DFT results

1. KCu2BiCl6 [P-1], neutral copper vacancy (VCu), cell size N_atoms = 30: DSH (remark: doubtful) calculated widest DOS gap near the Fermi level EF 4.114 eV
2. Ba2LaTaO6 [C2/m], substitutional lead on the tantalum site (PbTa), site fraction 1/4: HSE06 calculated widest DOS gap near the Fermi level EF 3.517 eV, calculated electronic gap between occupied and empty levels 0.000 eV, cell spin magnetic moment 1 Bohr magnetons, largest on-site spin moment 0.172 Bohr magnetons
3. NaBeP [P-6m2], substitutional gold on the beryllium site (AuBe), site fraction 1/12: PBEsol+D3(BJ) calculated widest DOS gap near the Fermi level EF 0.543 eV, calculated electronic gap between occupied and empty levels 0.000 eV
4. Cd2OS [Cmc21], neutral cadmium vacancy (VCd) (4-fold site), cell size N_atoms = 32: HSE06 (remark: doubtful: the run may have ended in a false, metastable or unconverged electronic or spin state) calculated widest DOS gap near the Fermi level EF 1.161 eV, calculated electronic gap between occupied and empty levels 0.000 eV
5. RuAsSe [P21]: DD-r²SCANH calculated widest DOS gap near the Fermi level EF 1.371 eV, calculated electronic gap between occupied and empty levels 1.371 eV
6. In4Al2P5As [Pmm2], substitutional lead on the aluminum site (PbAl) (site 1 of 2), site fraction 1/4: HLE17 (remark: doubtful: the moment doesn't fit the electron count, so bands are partly filled on this k-mesh) calculated widest DOS gap near the Fermi level EF 0.211 eV, calculated electronic gap between occupied and empty levels 0.000 eV
7. Ga8P3As5 [Cm]: r2SCAN calculated widest DOS gap near the Fermi level EF 1.411 eV, calculated electronic gap between occupied and empty levels 1.411 eV
8. Sn2O3 [C2/m], neutral Sn vacancy (3-fold site), 30-atom cell: BLYP calculated widest DOS gap near the Fermi level EF 1.038 eV, calculated electronic gap between occupied and empty levels 0.000 eV